Simulation summary

compound & case & functional & remark & maximum depth d_max of Xe below the topmost host atom (negative above it) [Å] & smallest projectile–Si internuclear distance during the collision [Å] & max. recoil KE of any Si slab atom [eV] \\
\hline
clean (100) surface of silicon with buckled dimers in a p(2×2) arrangement & one impact of a neutral 25 eV Xe atom, incident along the normal, on a line that passes 1.79 Å from Si at the top and 0.84 Å from Si 1.4 Å below the top, slab at 0 K & r2SCAN molecular dynamics & one trajectory, not a mean & 2.75 & 2.25 & 2.71 \\